Calculated properties

Calculations on Co₂NiZnC in P4/mmm with r²SCAN yield a net moment of 0.00 μB/atom.
With r²SCAN, we obtain for Y₄Zn in C2/m a net moment of 0.00 μB/atom.
Calculations on Pb2Cu7(AsO4)6 in P-1 with r²SCAN+U yield a net moment of 0.03 μB/atom.
Calculations on La₂CoSe in Cmcm with r²SCAN+rVV10 yield a net moment of 0.00 μB/atom.